When Zr₂ZnN (C2/m) is calculated with HSE12s, the density of states within about 0.4 eV of the Fermi energy is 0.379 states/eV per atom.
When ordered Ga₀.₅Al₀.₅BN₂ (Amm2) (+1.6% biaxial strain in the (001) plane, other dimensions held) is calculated with OFR2, the strain energy is 7.019 meV atom⁻¹ and the average in-plane normal stress (+ tensile, − compressive) is 8.751 GPa.
When Li₃AlGa₂O₆ (C2/m) is calculated with DFT-HSE06, the calculated minimum direct energy gap is 6.764 eV.
We ran DFT-PBEsol on Na2LiRhCl6 (R3) and found that its softest optical mode frequency at q = 0 (negative if unstable) is 58.67 cm⁻¹.
We ran DFT-HSE06 on K₂CrO₂ (P3̄m1) and found that its calculated VBM–CBM gap is 0.0 eV.
We ran vdW-DF2 on Ta₇Mo (Cmmm) (-2.4% biaxial strain in the (010) plane) and found that its density of states within about 0.2 eV of the Fermi energy is 1.184 states/eV per atom.
We ran DFT-PBEsol on VRhZn (P4/nmm) and found that its softest optical mode frequency at q = 0 (negative if unstable) is 102.1 cm⁻¹.
We ran DFT-PBEsol on Zr₂Pt₂GaSb (I4̄2d) and found that its elastic stiffness c13 is 113.9 GPa, its elastic stiffness c33 is 215.0 GPa, its elastic stiffness c44 is 72.96 GPa, its Voigt-Reuss-Hill Poisson ratio ν_VRH is 0.313, its longitudinal sound velocity vl (polycrystalline) is 4.731 km s⁻¹ and its aggregate shear-wave velocity VS is 2.467 km s⁻¹.
We ran DFT-r2SCAN on ordered PdIn₀.₅Ga₀.₅ (Fm3̄m) and found that its density of states within about 0.2 eV of the Fermi energy is 0.364 states/eV per atom, its avg. Fermi velocity vF is 9.299 10⁵ m/s, its polarization-averaged intraband plasma energy is 7.548 eV and its orientationally averaged ρλ figure of merit is 8.569 10⁻¹⁶ Ω m².
We ran DFT-PBEsol on Ti3ReAu2 (P4/mmm) and found that its cell volume per atom is 16 Å³ per atom.
We ran DFT-HSE06 on Cs3KPb4O6 (R3) and found that its formation energy from the elements is -1.2 eV/atom.
We ran DFT-PBEsol on NaCuHgSnSSe3 (P1) and found that its compression modulus is 43 GPa.